Computed values

[r2SCAN] GaAl2B3Sb6 (space group No. 156): a-axis length = 4.002 Å, lattice parameter c = 20.30 Å, ρ = 5.229 g/cm3, mean distance to the closest neighbouring atom = 2.407 Å